The band of the bend of OH bonded to Si (mixed with the Si-O stretch of OH bonded to Si; motion of the slab's own bonds; the higher in wavenumber of 2 such; 2 modes per cell) at the reacting site before the step Al-O-H* + HfCl4 → Al-O-HfCl3* + HCl (earlier: AlMe3 monomer binds at O-H and loses Me as CH4, then H2O replaces the grafted group's Me with OH, releasing CH4 (twice)) on SiO$_{2}$(101) (α-cristobalite, 4.9 single silanols/nm²) (1.6 nm² cell) was studied in r²SCAN+rVV10 (remark: such values missed their lab check in r2SCAN+rVV10), where its intensity-weighted band centre (harmonic) equals 967 1/cm and its harmonic frequency of the deuterated isotopologue (D replacing H) equals 867 1/cm.